BaAgSi (100) surface (Immm, no. 71), d_slab = 8.9 Å by BLYP (remark: doubtful) => density of states within about 0.2 eV of the Fermi level 0.678 states/eV per atom
cerium monoxide (110) surface (Fm-3m, no. 225), d_slab = 12.2 Å by r2SCAN meta-GGA => density of states within about 0.2 eV of the Fermi level 1.357 states/eV per atom
Nb2TiC3 (C2/m), (010) surface, 4.7 Å film by r2SCAN+D3(BJ) => density of states within about 0.2 eV of the Fermi level 0.444 states/eV per atom
CuPtF6 (R-3) by DFT-LDA => density of states within about 0.2 eV of the Fermi level 0.678 states/eV per atom, spin polarisation near the Fermi level -97.63 %, largest spin moment on one atom 0.593 μB
elemental rubidium, (001) slab, ~11 Å thick by DFT-LDA (remark: doubtful) => density of states within about 0.2 eV of the Fermi level 1.166 states/eV per atom
YCo2Ga2 (100) surface (P4/nmm, no. 129), d_slab = 6.0 Å by DFT (PBEsol) => density of states within about 0.2 eV of the Fermi level 0.878 states/eV per atom
Ti2V2C3 (C2/m), (001) surface, 14.8 Å film by HSE06 hybrid DFT (remark: doubtful: the cells may be in different spin or electronic states, so their differences needn't come from the stated change) => density of states within about 0.2 eV of the Fermi level 0.252 states/eV per atom
AuAg4Zn4 (I4/mmm), (110) surface, 18.6 Å film by SCAN+rVV10 => density of states within about 0.2 eV of the Fermi level 0.288 states/eV per atom